DFT results

tetragonal XeIF7(001) covered by eulytite-type Bi4Ge3O12(100) by r2SCAN+rVV10 with HSE06 band edges → valence-band offset (film minus the substrate) 2.46 eV, conduction-band offset (film minus the substrate) 2.35 eV